DFT results

* hydroxylated monoclinic HfO<sub>2</sub>(-111) surface (2.3 terminal OH/nm², 2.3 bridging OH/nm²), surface Hf atom (bonded to 6 O and H; 1.6 Å below the adsorbate-free surface's top heavy atom) beside the adsorbed product of the step O-Hf(NMe2)3* → O-HfH(NMe2)2* + MeN=CH2 (earlier: Hf(NMe2)4 binds at O-H and loses NMe2 as HNMe2), 0.76 nm⁻² coverage: HSE06 ΔSCF on r2SCAN+rVV10 geometries (remark: its lab check passed, but had no case like this; the product may have lower forms; less sure for a transition metal in a compound) Hf 4f7/2 binding energy shift relative to the substrate peak 0.03 eV